Calculated properties

Compound, Case, Functional, Remark, Result
amorphous indium gallium zinc oxide with an atomic ratio of In:Ga:Zn = 5:1:3, "random O atom, no defects introduced", LAK with a full core hole on r²SCAN geometries, such values missed their lab check; a learned potential made the glass, "onset of the O K-edge absorption (where the cross-section reaches 0.25 Mb, with 1 eV broadening, calibrated to ZnO's measured peak, mean over 32 sites) 531.70 eV; onset of the O K-edge absorption (where the cross-section reaches 0.25 Mb, with 1 eV broadening, calibrated to ZnO's measured peak, lowest of 32 sites) 530.94 eV; onset of the O K-edge absorption (where the cross-section reaches 0.25 Mb, with 1 eV broadening, calibrated to ZnO's measured peak, highest of 32 sites) 533.01 eV; scatter (1σ) of the onset of the O K-edge absorption (over 32 sites) 0.46 eV; onset of the O K-edge absorption (where the cross-section reaches 0.25 Mb, with 1 eV broadening, calibrated to ZnO's measured peak, mean over the 3 sites where it's bonded to 2 In and 1 Ga) 531.94 eV; onset of the O K-edge absorption (where the cross-section reaches 0.25 Mb, with 1 eV broadening, calibrated to ZnO's measured peak, mean over the 3 sites where it's bonded to 2 In, 1 Ga and 1 Zn) 532.15 eV"
amorphous HfO2 with 6.7 OH per nm², "tetrakis(tert-butoxo)hafnium adsorbed on a full inhibitor layer of trimethoxy(propyl)silane (bound by Si(nPr)(OMe)3 + H* → SiC5H13O2* + CH4O; 2.5 per nm²), 1.19 nm² cell, gas at 10 Pa", transition-state theory on ωB97M-V//r²SCAN+rVV10, not checked against measurements; crowded by its periodic images; one patch of a glass that a learned potential made; with estimated vibrations, "log10 of the equilibrium fractional coverage by the intact molecule, ignoring reactions (250 °C) -7.8"
gas-phase reaction SiI3N(C(CH3)(NCH3))(CH3) → CH3NC(CH3)NCH2 + SiHI3, -, r²SCAN+rVV10//PBE0-D3(BJ), the same calculation in ωB97M-V missed its lab check on main-group barriers; the saddle lies below the separated products, activation enthalpy at 298 K (one step) 218.6 kJ/mol
OH-terminated amorphous Al2O3 (7.2 OH nm⁻²), "reaction Mo(MeCp)(CO)2(NO) → Mo(MeCp)(CO)(NO)* + CO (Mo(MeCp)(CO)2(NO) = dicarbonyl(methylcyclopentadienyl)(nitrosyl)molybdenum) at a full inhibitor layer of acetylacetone (enol) (bound by Hacac + OH* → C5H7O2* + H2O; 3.6 per nm²), less one molecule per cell,, at a gas pressure of 10 Pa, in a 1.11 nm² simulation cell", transition-state theory on HSE06-D3(BJ)//r²SCAN+rVV10, not checked against measurements; one patch of a glass that a learned potential made; the slab has a lower form; with estimated vibrations, "log10 of the net rate per site in s⁻¹, ignoring competing reactions (150 °C) -22.5; log10 of the net rate per site in s⁻¹, ignoring competing reactions (250 °C) -18.7; log10 of the net rate per site in s⁻¹, ignoring competing reactions (350 °C) -16.1"
unsupported (011) nanosheet comprising 6 cationic layers of orthorhombic Pca21-Hf0.5Zr0.5O2, "polar axis: c, ordering: alternate Hf and Zr planes, cell area: 37 Å², adsorbed per face: 3 H2O/cell, positive-to-negative face transfer: 1 H⁺/cell", r²SCAN+rVV10, not checked against measurements, mean Bader charge of H2O bound to no cations (at the polarization's negative face) 0.00 e; mean bond length of H2O bound to 1 cation (at the polarization's negative face) 2.28 Å; mean Bader charge of H2O bound to 1 cation (at the polarization's negative face) 0.01 e
gaseous SiH(NEt2), name: (diethylamido)hydridosilicon, CCSD(T)//ωB97X-D3(BJ), not checked against measurements, vertical ionization energy 8.31 eV; adiabatic ionization energy 7.87 eV
pristine W(110), "tris(dimethylamino)silane adsorbed on a full inhibitor layer of butanethiol (bound by BuSH → C4H9* + S* + ½ H2; 2.7 per nm²), less one molecule per cell,, at a gas pressure of 10 Pa, in a 1.48 nm² simulation cell", transition-state theory on r²SCAN+rVV10, not checked against measurements; with estimated vibrations, "log10 of the equilibrium fractional coverage by the intact molecule, ignoring reactions (250 °C) -6.1"
reaction BrF4(g) + e⁻ → BrF3(g) + F⁻(g), -, PBE0-D3(BJ)//ωB97X-D3(BJ), not checked against measurements, thermochemical threshold energy at 0 K -1.97 eV